{"compound": "dissociation of [Pb(C₂H₃N₃)(H₂O)₅]²⁺ into [Pb(C₂H₂N₃)(H₂O)₃]⁺, H⁺ and 2 H₂O in water", "system": "ligand, in any protonation state: 1,2,4-triazole", "method": "r2SCAN-D4/SMD//B3LYP-D4 with no outer waters and a literature proton hydration energy", "remark": "the same calculation in ωB97M-V/SMD missed its lab check; the method's mean absolute error on like measurements is 4.0 log units", "pKa at 25 °C": 4.1}
{"compound": "the aqueous equilibrium [Mn(OH)(H2O)5]⁺ ⇌ [Mn(OH)2(H2O)4] + H⁺", "method": "ωB97M-V/SMD//B3LYP-D4 with 12 explicit outer waters", "remark": "this method missed its lab check; the method's mean absolute error on like measurements is 1.6 log units", "pKa at 25 °C": 11.2, "standard Gibbs energy of reaction at 25 °C [kJ/mol]": 64.0}
{"compound": "acid dissociation equilibrium [Mo(H₂O)₆]³⁺ ⇌ [Mo(OH)(H₂O)₅]²⁺ + H⁺ in water", "method": "PBE0-D3(BJ)/SMD//B3LYP-D4 with 12 explicit outer waters", "remark": "the same calculation in ωB97M-V/SMD missed its lab check; the method's mean absolute error on like measurements is 2.2 log units", "pKa at 25 °C": -1.2}
{"compound": "ionization of [Al(C₅H₇O₂)(H₂O)₄]²⁺ in water to H⁺ and the conjugate base [Al(C₅H₇O₂)(OH)(H₂O)₃]⁺", "system": "ligand, in any protonation state: acetylacetonate", "method": "r2SCAN-D4/SMD//B3LYP-D4 with 12 explicit outer waters", "remark": "the same calculation in ωB97M-V/SMD missed its lab check; the method's mean absolute error on like measurements is 2.6 log units", "pKa at 25 °C": 6.4}
{"compound": "the aqueous equilibrium H2O2 ⇌ HO2⁻ + H⁺", "system": "ligand, in any protonation state: peroxide", "method": "LC-ωPBE-D3(BJ)/SMD//B3LYP-D4 with no outer waters and a literature proton hydration energy", "remark": "the same calculation in ωB97M-V/SMD missed its lab check; the method's mean absolute error on like measurements is 3.8 log units", "pKa at 25 °C": 19.8}
{"compound": "aqueous-phase deprotonation step [Ti(OH)₃(H₂O)₃] → [Ti(OH)₄(H₂O)]⁻ + H₂O + H⁺", "method": "LC-ωPBE-D3(BJ)/SMD//B3LYP-D4 with no outer waters and a literature proton hydration energy", "remark": "the same calculation in ωB97M-V/SMD missed its lab check; the method's mean absolute error on like measurements is 4.1 log units", "pKa at 25 °C": 11.0}
{"compound": "ionization of [Ni(C₃H₄N₂)(H₂O)₅]²⁺ in water to H⁺ and the conjugate base [Ni(C₃H₄N₂)(OH)(H₂O)₄]⁺", "system": "ligand, in any protonation state: pyrazole", "method": "PBE0-D3(BJ)/SMD//B3LYP-D4 with no outer waters and a literature proton hydration energy", "remark": "the same calculation in ωB97M-V/SMD missed its lab check; the method's mean absolute error on like measurements is 4.1 log units", "pKa at 25 °C": 11.1}
{"compound": "[PbCl₂(H₂O)] = [PbCl₂(OH)]⁻ + H⁺ in aqueous solution", "method": "ωB97M-V/SMD//B3LYP-D4 with no outer waters and a literature proton hydration energy", "remark": "this method missed its lab check; the method's mean absolute error on like measurements is 4.1 log units", "pKa at 25 °C": 8.2, "standard Gibbs energy of reaction at 25 °C [kJ/mol]": 46.9}
{"compound": "reaction [TaOCl(OH)₃(H₂O)]⁻(aq) ⇌ [TaOCl(OH)₄]²⁻(aq) + H⁺(aq)", "method": "LC-ωPBE-D3(BJ)/SMD//B3LYP-D4 with no outer waters and a literature proton hydration energy", "remark": "the same calculation in ωB97M-V/SMD missed its lab check; the method's mean absolute error on like measurements is 4.1 log units", "pKa at 25 °C": 8.9}
{"compound": "[Ti(C₆H₄O₂)(OH)₂(H₂O)₂] = [Ti(C₆H₄O₂)(OH)₃(H₂O)]⁻ + H⁺ in aqueous solution", "system": "ligand, in any protonation state: catecholate", "method": "r2SCAN-D4/SMD//B3LYP-D4 with 12 explicit outer waters", "remark": "the same calculation in ωB97M-V/SMD missed its lab check; the method's mean absolute error on like measurements is 2.6 log units", "pKa at 25 °C": 0.4}
{"compound": "[CoF₃(H₂O)₃] = [CoF₃(OH)(H₂O)₂]⁻ + H⁺ in aqueous solution", "method": "ωB97M-V/SMD//B3LYP-D4 with 12 explicit outer waters plus a DLPNO-CCSD(T) correction found without them", "remark": "the same calculation in ωB97M-V/SMD missed its lab check; the method's mean absolute error on like measurements is 1.9 log units; a species may have a lower form; a structure keeps a stray imaginary mode", "pKa at 25 °C": 8.6}
{"compound": "aqueous-phase deprotonation step [Zr(C₂O₄)(OH)₂(H₂O)₃] → [Zr(C₂O₄)(OH)₃(H₂O)]⁻ + H₂O + H⁺", "system": "ligand, in any protonation state: oxalate", "method": "ωB97M-V/C-PCM//B3LYP-D4 with no outer waters and a literature proton hydration energy", "remark": "the same calculation in ωB97M-V/SMD missed its lab check", "pKa at 25 °C": 0.2}
{"compound": "reaction [BF(OH)₂] + H₂O ⇌ [BF(OH)₃]⁻ + H⁺ in aqueous solution", "method": "ωB97M-V/C-PCM//B3LYP-D4 with no outer waters and a literature proton hydration energy", "remark": "the same calculation in ωB97M-V/SMD missed its lab check", "pKa at 25 °C": 6.3}
{"compound": "the aqueous equilibrium [CdCl(H2O)5]⁺ ⇌ [CdCl(OH)(H2O)3] + H2O + H⁺", "method": "r2SCAN-D4/SMD//B3LYP-D4 with no outer waters and a literature proton hydration energy", "remark": "the same calculation in ωB97M-V/SMD missed its lab check; the method's mean absolute error on like measurements is 4.0 log units", "pKa at 25 °C": 10.7}
{"compound": "acid dissociation equilibrium [Co(NH₃)(H₂O)₅]³⁺ ⇌ [Co(NH₃)(OH)(H₂O)₄]²⁺ + H⁺ in water", "method": "ωB97M-V/SMD//B3LYP-D4 with 12 explicit outer waters plus a DLPNO-CCSD(T) correction found without them", "remark": "the same calculation in ωB97M-V/SMD missed its lab check; the method's mean absolute error on like measurements is 1.9 log units; a large T1 diagnostic", "pKa at 25 °C": 1.1}
{"compound": "loss of H⁺ from [Al(C₆H₆O₇)(H₂O)₃]⁺ to give [Al(C₆H₅O₇)(H₂O)₃] in water", "system": "ligand, in any protonation state: citrate", "method": "r2SCAN-D4/SMD//B3LYP-D4 with 12 explicit outer waters", "remark": "the same calculation in ωB97M-V/SMD missed its lab check; the method's mean absolute error on like measurements is 2.6 log units", "pKa at 25 °C": 2.1}
{"compound": "aqueous equilibrium [NbO(OH)4(H2O)]⁻ ⇌ [NbO2(OH)3]²⁻ + H2O + H⁺", "method": "PBE0-D3(BJ)/SMD//B3LYP-D4 with no outer waters and a literature proton hydration energy", "remark": "the same calculation in ωB97M-V/SMD missed its lab check; the method's mean absolute error on like measurements is 4.1 log units", "pKa at 25 °C": 16.2}
{"compound": "[WO₂Cl₂(H₂O)₂] = [WO₂Cl₂(OH)(H₂O)]⁻ + H⁺ in aqueous solution", "method": "r2SCAN-D4/SMD//B3LYP-D4 with 12 explicit outer waters", "remark": "the same calculation in ωB97M-V/SMD missed its lab check; the method's mean absolute error on like measurements is 2.6 log units", "pKa at 25 °C": -3.5}
{"compound": "dissociation of aqueous C₃H₄NS⁺ into H⁺ and C₃H₃NS", "system": "ligand, in any protonation state: thiazole", "method": "r2SCAN-D4/SMD//B3LYP-D4 with no outer waters and a literature proton hydration energy", "remark": "the same calculation in ωB97M-V/SMD missed its lab check; the method's mean absolute error on like measurements is 3.4 log units", "pKa at 25 °C": -0.2}
{"compound": "[Ru(OH)₄(H₂O)₂] = [Ru(OH)₅(H₂O)]⁻ + H⁺ in aqueous solution", "method": "r2SCAN-D4/SMD//B3LYP-D4 with 12 explicit outer waters", "remark": "the same calculation in ωB97M-V/SMD missed its lab check; the method's mean absolute error on like measurements is 2.6 log units", "pKa at 25 °C": 6.2}
{"compound": "the aqueous equilibrium [Zn(C4H4O6)(H2O)5] ⇌ [Zn(C4H4O6)(OH)(H2O)3]⁻ + H2O + H⁺", "system": "ligand, in any protonation state: L-tartrate", "method": "r2SCAN-D4/SMD//B3LYP-D4 with no outer waters and a literature proton hydration energy", "remark": "the same calculation in ωB97M-V/SMD missed its lab check; the method's mean absolute error on like measurements is 4.0 log units", "pKa at 25 °C": 12.4}
{"compound": "the aqueous equilibrium [Ir(OH)2(H2O)4]⁺ ⇌ [Ir(OH)3(H2O)3] + H⁺", "method": "LC-ωPBE-D3(BJ)/SMD//B3LYP-D4 with no outer waters and a literature proton hydration energy", "remark": "the same calculation in ωB97M-V/SMD missed its lab check; the method's mean absolute error on like measurements is 4.1 log units", "pKa at 25 °C": 7.4}
{"compound": "aqueous equilibrium C2H10N2²⁺ ⇌ C2H9N2⁺ + H⁺", "system": "ligand, in any protonation state: ethylenediamine", "method": "ωB97M-V/SMD//B3LYP-D4 with no outer waters and a literature proton hydration energy", "remark": "this method missed its lab check; the method's mean absolute error on like measurements is 3.0 log units", "pKa at 25 °C": 2.6, "standard Gibbs energy of reaction at 25 °C [kJ/mol]": 14.9}
{"compound": "the aqueous equilibrium [Co(NH3)3(H2O)3]²⁺ ⇌ [Co(NH3)3(OH)]⁺ + 2 H2O + H⁺", "method": "PBE0-D3(BJ)/SMD//B3LYP-D4 with no outer waters and a literature proton hydration energy", "remark": "the same calculation in ωB97M-V/SMD missed its lab check; the method's mean absolute error on like measurements is 4.1 log units", "pKa at 25 °C": 7.2}